DFT results

HSE gives the complex formed by a C-for-N substitution and a B-on-N antisite in h-boron nitride (at the measured lattice, charge 0, spin 1/2, about C1 symmetry, nucleus: B with 2 N at 1.42 Å and 1 B at 1.60 Å, 1.6 Å from the atom with the most spin) (remark: in a test radical the isotropic part was over 25% off the all-electron value) an A(¹¹B) principal value (smallest in magnitude) of 0.01 MHz, a middle ¹¹B hyperfine tensor eigenvalue (ordered by magnitude) of -1.97 MHz, a ¹¹B hyperfine tensor eigenvalue of largest magnitude of 16.6 MHz and a core spin-polarisation contribution to the ¹¹B Fermi contact term of -3.64 MHz.